Computed values

1. reaction MoF5* + Si* → MoF4* + SiF* on Si-terminated hexagonal MoSi2(10-11): RPBE//rev-vdW-DF2 (remark: this method puts whole depositions too far uphill; the surface itself rearranges) ΔrE for separately adsorbed species -0.70 eV
2. gaseous WH2F4, name: tetrafluorodihydridotungsten: binary-encounter-Bethe (BEB) theory on Hartree-Fock orbitals with an ωB97M-V threshold (remark: not checked against measurements; Hartree-Fock's electronic state may differ from DFT's) electron collisional ionisation rate coefficient in a Maxwellian plasma with kT_e = 2 eV 3.1e-17 m³/s, electron collisional ionisation rate coefficient in a Maxwellian plasma with kT_e = 3 eV 3.9e-16 m³/s, electron collisional ionisation rate coefficient in a Maxwellian plasma with kT_e = 5 eV 4.1e-15 m³/s, electron collisional ionisation rate coefficient in a Maxwellian plasma with kT_e = 10 eV 3.2e-14 m³/s
3. gas-phase dissociation SnMe3(NH2) → SnMe2(NH2) + CH3: ωB97M-V//ωB97X-D3(BJ) (remark: not checked against measurements) 0 K bond dissociation energy 2.88 eV
4. a-InGaZnO (In:Ga:Zn = 1:3:6), Zn atom (bonded to 4 O at 1.89 to 2.17 Å), defect-free quenched configuration #4: LAK on r²SCAN geometries (remark: such values missed their lab check; a learned potential made the glass) zinc-67 quadrupolar coupling C_Q 37.2 MHz
5. Al3Sc (space group Pm-3m), interstitial N: LAK + defect scattering theory (remark: not checked against measurements) residual resistivity increase per at.% of defects, dilute limit 17.5 μΩ cm per at.%
6. Sc-substituted wurtzite AlN (16.7% cation-site substitution), 0 GPa, Al40Sc8N48 quasirandom supercell, single configuration: r²SCAN+rVV10 unit-cell edge length a 3.180 Å, c lattice parameter 4.997 Å
7. reaction Rh(acac)(cod)* → Rh(cod)* + acac* on Rh(111), acac: acetylacetonate, cod: 1,5-cyclooctadiene: optB88-vdW//rev-vdW-DF2 (remark: this method puts whole depositions too far uphill) ΔrE for separately adsorbed species 0.04 eV
8. a parallel bilayer of H-MoTe2 in AbA BcB stacking, at -1% biaxial strain, sites lettered from the bottom, anions in capitals: r²SCAN+rVV10 (remark: not checked against measurements) vertical distance between the nearest atomic planes of adjacent layers 3.596 Å, potential step ΔV (upper minus lower vacuum) -46.8 mV, interlayer C-mode frequency (rigid-layer approximation) 14.1 cm-1, rigid-layer breathing mode frequency 23.2 cm-1, energy splitting of the two highest occupied bands at K 54 meV, change in average atomic-site electrostatic potential from the bottom layer to the top layer -44.3 mV
9. H-covered Si(110) with one adatom bound to each topmost Si, etch step (*Si)(*SiH)2SiH + HBr(g) → (*Si)(*SiH)2SiBr + H2(g) (HBr replacing H), 1.25 nm² supercell: rev-vdW-DF2//r²SCAN+rVV10 (remark: not checked against measurements) energy change on adsorption of the intact reactant (negative if bound) -0.15 eV, overall reaction energy (isolated reactants to isolated products) -0.92 eV, energy of the adsorbed products relative to the separated reactants -0.17 eV
10. gas-phase dissociative ionization e⁻ + WO2(OH)(OtBu) → WO2(OH) + OtBu⁺ (rearranged) + 2 e⁻: ωB97M-V//ωB97X-D3(BJ) (remark: not checked against measurements) thermochemical threshold at 0 K 10.62 eV
11. gaseous HfF(NMe2)3⁺, doublet, cation of: tris(dimethylamido)fluorohafnium: ωB97X-D3(BJ) min. Hirshfeld spin pop., single NMe2 ligand 0.07, maximum Hirshfeld spin population on a single dimethylamido ligand 0.89
12. Si_C near the 4H-SiC(11-20)/SiO2 interface, 3.7 Å into the 4H-SiC from interface 2, at a site bonded to 4 Si, Fermi level at the VBM of 4H-SiC, against Si and graphite: r²SCAN (remark: one site in one model; not checked against measurements) E_f (q = 0) 4.05 eV